Simulation summary

Q: What does DFT-r2SCAN give for tetragonal InLa₂Ca (P4/mmm)?
A: The small-sphere absorption in water over the 400–700 nm range is 24 μm²/μm³ and the small-sphere absorption in water over the 700–1350 nm range is 5.0 μm²/μm³.

Task: estimate the r2SCAN+rVV10 result for tetragonal Sn₂Sb (I4/mmm).
Answer: small-sphere absorption in water over the 400–700 nm range 4.7 μm²/μm³ and small-sphere absorption in water over the 700–1350 nm range 1.8 μm²/μm³

Task: estimate the DFT-r2SCAN result for La2RhAu3Ge4 (P-4m2).
Answer: small-sphere absorption in water over the 400–700 nm range 18 μm²/μm³ and small-sphere absorption in water over the 700–1350 nm range 6.5 μm²/μm³

Task: estimate the DFT-r2SCAN result for monoclinic Sn₂Al₄La₃ (C2/m).
Answer: small-sphere absorption in water over the 400–700 nm range 15 μm²/μm³ and small-sphere absorption in water over the 700–1350 nm range 4.4 μm²/μm³

Q: What does DFT-r2SCAN give for tetragonal Sn₂ZnSc₂ (P4/mbm)?
A: The small-sphere absorption in water over the 400–700 nm range is 14 μm²/μm³ and the small-sphere absorption in water over the 700–1350 nm range is 5.2 μm²/μm³.

Q: What does DFT-r2SCAN give for rhombohedral PtPd₂Ca (R-3m)?
A: The small-sphere absorption in water over the 400–700 nm range is 19 μm²/μm³ and the small-sphere absorption in water over the 700–1350 nm range is 4.6 μm²/μm³.

Task: estimate the DFT-r2SCAN result for tetragonal Ni₂LaGeP (P4/nmm).
Answer: small-sphere absorption in water over the 400–700 nm range 17 μm²/μm³ and small-sphere absorption in water over the 700–1350 nm range 8.9 μm²/μm³

Task: estimate the DFT-r2SCAN result for hexagonal Ag₂Mg₃Ca (P6₃/mmc).
Answer: small-sphere absorption in water over the 400–700 nm range 16 μm²/μm³ and small-sphere absorption in water over the 700–1350 nm range 3.5 μm²/μm³

Task: estimate the r2SCAN+rVV10 result for Sb2Po2S (R-3m).
Answer: small-sphere absorption in water over the 400–700 nm range 7.0 μm²/μm³ and small-sphere absorption in water over the 700–1350 nm range 1.5 μm²/μm³

Task: estimate the DFT-r2SCAN result for tetragonal AuPtSr₂ (P4/mmm).
Answer: small-sphere absorption in water over the 400–700 nm range 24 μm²/μm³ and small-sphere absorption in water over the 700–1350 nm range 11 μm²/μm³

Task: estimate the DFT-r2SCAN result for orthorhombic RuTa₃B₇ (Cmcm).
Answer: small-sphere absorption in water over the 400–700 nm range 13 μm²/μm³ and small-sphere absorption in water over the 700–1350 nm range 3.3 μm²/μm³

Task: estimate the DFT-r2SCAN result for Y3Ag3Ge2Si (P-62m).
Answer: small-sphere absorption in water over the 400–700 nm range 11 μm²/μm³ and small-sphere absorption in water over the 700–1350 nm range 3.9 μm²/μm³

Task: estimate the DFT-r2SCAN result for Y3Sc2S7 (Cm).
Answer: small-sphere absorption in water over the 400–700 nm range 1.8 μm²/μm³ and small-sphere absorption in water over the 700–1350 nm range 9.3 μm²/μm³

Q: What does DFT-r2SCAN give for tetragonal RhVNbTa (P4mm)?
A: The small-sphere absorption in water over the 400–700 nm range is 12 μm²/μm³ and the small-sphere absorption in water over the 700–1350 nm range is 3.2 μm²/μm³.

Task: estimate the DFT-r2SCAN result for tetragonal AgPt₄Ca₂Sb₃ (P-4m2).
Answer: small-sphere absorption in water over the 400–700 nm range 21 μm²/μm³ and small-sphere absorption in water over the 700–1350 nm range 8.0 μm²/μm³

Q: What does r2SCAN+rVV10 give for monoclinic La₆NTe₅ (C2/m)?
A: The small-sphere absorption in water over the 400–700 nm range is 9.6 μm²/μm³ and the small-sphere absorption in water over the 700–1350 nm range is 19 μm²/μm³.

Q: What does DFT-r2SCAN give for hexagonal GaZnCr₄C₂ (P-6m2)?
A: The small-sphere absorption in water over the 400–700 nm range is 15 μm²/μm³ and the small-sphere absorption in water over the 700–1350 nm range is 4.1 μm²/μm³.

Task: estimate the DFT-r2SCAN result for hexagonal GaCuTa₄C₂ (P-6m2).
Answer: small-sphere absorption in water over the 400–700 nm range 13 μm²/μm³ and small-sphere absorption in water over the 700–1350 nm range 3.9 μm²/μm³

Q: What does DFT-r2SCAN give for orthorhombic Ga₄NiMg (Cmcm)?
A: The small-sphere absorption in water over the 400–700 nm range is 9.5 μm²/μm³ and the small-sphere absorption in water over the 700–1350 nm range is 3.1 μm²/μm³.

Q: What does DFT-r2SCAN give for ZrMoZn4 (F-43m)?
A: The small-sphere absorption in water over the 400–700 nm range is 10 μm²/μm³ and the small-sphere absorption in water over the 700–1350 nm range is 4.7 μm²/μm³.

Q: What does DFT-r2SCAN give for MoZn2 (Fd-3m)?
A: The small-sphere absorption in water over the 400–700 nm range is 11 μm²/μm³ and the small-sphere absorption in water over the 700–1350 nm range is 4.1 μm²/μm³.

Q: What does DFT-r2SCAN give for hexagonal GaCuHf (P6₃mc)?
A: The small-sphere absorption in water over the 400–700 nm range is 14 μm²/μm³ and the small-sphere absorption in water over the 700–1350 nm range is 3.9 μm²/μm³.

Task: estimate the DFT-r2SCAN result for hexagonal Al₃NiTi₂ (P6₃/mmc).
Answer: small-sphere absorption in water over the 400–700 nm range 15 μm²/μm³ and small-sphere absorption in water over the 700–1350 nm range 4.8 μm²/μm³

Task: estimate the DFT-r2SCAN result for In3Al (R-3m).
Answer: small-sphere absorption in water over the 400–700 nm range 2.5 μm²/μm³ and small-sphere absorption in water over the 700–1350 nm range 0.68 μm²/μm³